Computed values

La3 N6 Ti2 in I4/mmm, #139, (101) face, 7.7-Å-thick slab | HISS (remark: doubtful: it includes the strain energy of another functional's geometry) | E_surf: 1.28 J m⁻²
N4 Ti1 V1 Zr2 in R3m, #160, Fe at the vanadium position, site fraction 1/4 | r2SCAN (remark: doubtful: the cells may be in different spin or electronic states, so their differences needn't come from the stated change) | substitution energy: 1.12 eV
Al1 Sc2 Zn1 in P4/mmm, #123, (110) face, 7.0-Å-thick slab | mBEEF | computed VBM–CBM gap: 0.00 eV
ordered PtSe₁.₅Te₀.₅ in P3m1, #156, neutral Pt vacancy defect (site 2 of 4), relative to the pure elements, supercell of 36 atoms | HSE06+D3(BJ) (remark: doubtful: it includes the strain energy of another functional's geometry) | defect formation energy: 3.11 eV
K2ScBiTe4 in P2/m, Pb substituting for Bi, 1 in 4 | PBEsol | substitution energy: 0.48 eV
scheelite-type zirconium germanate, Sn at the Ge position, site fraction 1/4 | r2SCAN | substitution energy: 0.67 eV
Al1 Au4 Sn3 Sr2 in P4̄m2, #115, neutral Sr vacancy defect, simulation box of 30 atoms | r²SCAN+SOC | average DOS within approximately ±0.4 eV of the Fermi level: 0.407 states/eV per atom
HgZn3S3Te in P3m1, (11-20) surface, 8.0 Å film | EV93 | conduction band minimum below the vacuum level: 3.49 eV
NiC₄N₂H₈O₄ in C2/m, #12, sheet, 2 ML | vdW-DF2 | E_vac − E_VBM: 5.14 eV
SrTa4O11 in P6322, V substituting for Ta (site 2 of 2), 1 in 8 | r²SCAN+D3(BJ)-ATM | computed width of the largest electronic gap close to E_F: 2.490 eV | computed occupied-unoccupied gap: 2.490 eV
sodium tungstate (Na₂WO₄) in I4₁/amd, #141, Nb at the W position, site fraction 1/4 | PBEsol | net μ_spin per cell: 1 μ_B | maximum atom-resolved spin moment: 0.180 μ_B
Ir3 Sc2 Y1 in P4/mmm, #123 | PET-OMat-S (machine-learned potential) | lowest zone-centre optic mode frequency (negative when imaginary): 74.28 1/cm